Within rev-vdW-DF2, the Cl adatom on Cu(100) (1.7 Cl atoms/nm², most stable site) is found to have a height of Cl relative to the top atomic plane of the clean surface of 1.69 Å, a nearest Cl–Cu separation of 2.47 Å and a Bader effective charge of Cl of -0.52 e.